DFT results

## ordered Hf₀.₅Zr₀.₅O₂ in Pc, monoclinic, interstitial O complexed with a W atom occupying a Hf lattice site, polar orthorhombic phase, Hf and Zr in alternate (001) planes, charge -2, spin 1, about C1 symmetry, nucleus: W with 7 O at 1.98 to 2.28 Å, part of the defect and with the most spin
PBEsol on HSE06 geometries results
remark: transition-metal guests' couplings missed their lab check; much of the isotropic part may be the PAW potential's error; the PAW potential made test molecules' isotropic parts too large; the orbital term is left out, and may be large; the isotropic part lacks core polarization
isotropic ¹⁸³W hyperfine coupling a: -82.8 MHz

## InGaZnO4 in P2/m, W on Ga's site, Ga and Zn ordered in rows, charge +2, spin 1/2, about Cs symmetry, nucleus: W with 5 O at 1.84 to 2.11 Å, part of the defect and with the most spin
HSE06 results
remark: transition-metal guests' couplings missed their lab check; sensitive to the k-mesh; much of the isotropic part may be the PAW potential's error; the PAW potential made test molecules' isotropic parts too large; the orbital term is left out, and may be large; the isotropic part lacks core polarization; in a test radical the isotropic part was over 25% off the all-electron value
isotropic ¹⁸³W hyperfine coupling a: -144 MHz